First-principles data

compound & space group & case & method & result \\
\hline
TbS2 & P21/c & wavelength: 193 & HSE06 with independent particles & HSE06 absorption coefficient at 193 nm 135.17 per μm; independent-particle optical dielectric constant from the HSE06 band structure 7.84 \\
tetragonal gadolinium oxynitrate & #113 & wavelength: 193 & HSE06 with independent particles & HSE06 absorption coefficient at 193 nm 18.70 per μm; independent-particle optical dielectric constant from the HSE06 band structure 2.88; Abbe number from the HSE06 band structure 41.4 \\
tetragonal AgZrF$_{6}$ & #87 & wavelength: 193 & HSE06 with independent particles & HSE06 absorption coefficient at 193 nm 29.41 per μm; independent-particle optical dielectric constant from the HSE06 band structure 2.13; Abbe number from the HSE06 band structure 22.5 \\
Mg3NiO4 & R-3m & wavelength: 193 & HSE06 with independent particles & HSE06 absorption coefficient at 193 nm 15.17 per μm; independent-particle optical dielectric constant from the HSE06 band structure 3.14; Abbe number from the HSE06 band structure 51.5 \\